DFT results

We ran r2SCAN+rVV10 on Bi5O7F (P-1, triclinic) and found that its E_exf per unit area is 23.2 meV/Å^2, its E_exfol/atom is 47 meV per atom and its single-layer ionization energy (IE) is 4.79 eV.
When the (10-11) surface of CeB2C (R-3m) (ending in half a plane of B2C over Ce) is calculated with r2SCAN meta-GGA, the electron work function is 3.23 eV.
When the point defect Y_{Ca} in CaAu2O4 (I41/a, tetragonal) (in equilibrium with the phases into which the crystal would decompose) is calculated with r2SCAN with HSE06 band edges (remark: further charges may be stable), the defect formation energy E^f for a mid-gap Fermi level is 0.25 eV.
We ran r2SCAN+rVV10 on CdI (P-3m1, trigonal) and found that its volume is 37.1 Å³/atom.
When Nb12O29 (C2/m, monoclinic) is calculated with r2SCAN meta-GGA, the ΔE_f is -2.88 eV per atom.
We ran r2SCAN meta-GGA on YCuZn(001) (C2/m, monoclinic) (outermost layer YCu, subsurface Zn) and found that its specific surface energy is 1.17 J/m².
We ran HSE06 hybrid DFT on the (110) surface of SrCoF5 (C2/c) (ending in F over F and Sr, from the bulk band edges) and found that its E_vac − E_CBM is 5.35 eV.
We ran r2SCAN with HSE06 band edges on the point defect Cr_{V} in LaV3O9 (P21/m, monoclinic) (site 4f at 0.44 0.57 0.3) and found that its trap level E_t − E_v (-1/0) is 3.13 eV and its trap depth E_c − E_t (-1/0) is 1.07 eV.
When BaCaAu2In2(10-10) (P-3m1, trigonal) (outermost layer AuIn, subsurface AuIn) is calculated with r2SCAN meta-GGA, the electron work function is 3.97 eV.
We ran r2SCAN meta-GGA on a randomly mixed alloy of Sc0.208Y1.792O3 (Ia-3, cubic) and found that its ΔE_f is -3.86 eV per atom.
We ran r2SCAN with HSE06 band edges on Mg on In's site in CuZn2InSe4 (I-42m) (in the growth that favours it most) (remark: further charges may be stable) and found that its defect formation energy of the 0 charge state for E_F at the valence band edge is 0.77 eV and its defect formation energy of the -1 charge state for E_F at the valence band edge is 0.97 eV.
We ran r2SCAN meta-GGA on Mg3SeS2(103) (Immm, orthorhombic) (outermost layer Mg3SeS2, subsurface Mg3SeS2) and found that its unoccupied surface-state position below the conduction band edge is 0.19 eV and its direction-averaged surface stress (tensile positive) is 1.6 N/m.